| crystal | space group | system | method | remark | result |
|---|---|---|---|---|---|
| SnPtTeSSe$_2$ | - | neutral Sn$_{\mathrm{Te}}$ in a sheet, 36-atom host supercell | HSE06 hybrid DFT | doubtful | electron affinity 4.19 eV |
| tetragonal RuAl$_2$ | P4/mmm | - | DFT (PBEsol) | - | lattice constant a 4.182 Å; lattice constant c 2.840 Å |
| tetragonal WGeSi | I4mm | (110)-oriented surface, 13.9 Å thick | DFT (PBE) | - | mean distance to the nearest neighbour 2.581 Å; distance between the film's outermost nuclei 12.03 Å; shortest distance between two atoms 2.497 Å |
| monoclinic PdPtTe$_2$ | Pm | Al$_{\mathrm{Pt}}$ (site 2 of 3), 25% Al-doped | DFT (PBE) | - | density of states within about 0.4 eV of the Fermi level 0.279 states/eV per atom |